Simulation summary

| formula | symmetry | system | method | combined contribution of all indium atoms to the net spin magnetisation [electrons] | combined contribution of all phosphorus atoms to the net spin magnetisation [electrons] |
|---|---|---|---|---|---|
| cubic InP | F-43m, No. 216 | In antisite on the P site (InP), spin-3/2 center with charge +1 and near-T<sub>d</sub> symmetry | r2SCAN on HSE06 geometries | 1.89 | 1.11 |